BaPdAl (Pbcm, No. 57) | r2SCAN | volume: 25.1 Å³/atom
LaRh3Si2 (P6/mmm) | r2SCAN | volume: 16.6 Å³/atom
ScIn₂P₃S₁₂ (I4̄, No. 82) | r2SCAN+rVV10 | volume: 24.0 Å³/atom
Tl2WO4 (C2) | r2SCAN | volume: 19.7 Å³/atom
Li2Cd3SiAs4 (C2) | r2SCAN | volume: 22.1 Å³/atom
ZrTi2O3 (P-6) | r2SCAN | volume: 11.2 Å³/atom
BaMg2Ga2N4 (P4/m) | r2SCAN | volume: 13.4 Å³/atom
LiLaS₂ (R3̄m, No. 166) | r2SCAN+rVV10 | volume: 22.9 Å³/atom
CsHg₂Cl₅ (P31m, No. 157) | r2SCAN+rVV10 | volume: 30.4 Å³/atom
YOs₃B₂ (P6/mmm, No. 191) | r2SCAN | volume: 13.3 Å³/atom
Na₃Cu₃As₂ (R3̄m, No. 166) | r2SCAN+rVV10 | volume: 19.0 Å³/atom
CsMgAs (P4/nmm, No. 129) | r2SCAN+rVV10 | volume: 30.2 Å³/atom
HgGaBSe4 (I-4) | r2SCAN+rVV10 | volume: 22.2 Å³/atom
TiAu₂Zn (Fm3̄m, No. 225) | PBE | volume: 16.6 Å³/atom
NaRaF₃ (Pm3̄m, No. 221) | r2SCAN+rVV10 | volume: 15.2 Å³/atom
LiAl₃ (P6₃/mmc, No. 194) | PBEsol | volume: 16.1 Å³/atom